First-principles data

With DFT-r2SCAN, we obtain for CsCdBSe3 [Aem2] a calculated band gap of 2.04 eV.